First-principles data

| formula | space group | functional | result |
|---|---|---|---|
| monoclinic Ir₂W | P2₁/m | DFT-r2SCAN | energy of formation -0.34 eV/atom |
| trigonal AlBiGeO₆ | P312 | r2SCAN+rVV10 | bulk modulus 206 GPa |
| rhombohedral B₂O₆RuV | R3̄ | DFT-r2SCAN | net moment 0.10 μB/atom |
| orthorhombic Ir₂Ta | Pnma | RPBE | adsorption energy of O by RPBE -1.41 eV |